Pt replacing Al in MgAl$_2$O$_4$ spinel was studied in r2SCAN (remark: this charge state isn't settled), where its Pt–O nearest-neighbour bond length for charge -1 equals 2.05 Å, its Pt off-site displacement, q = -1 equals 0.01 Å, its Pt–O nearest-neighbour bond length for charge -3 equals 2.03 Å and its Pt off-site displacement, q = -3 equals 1.08 Å.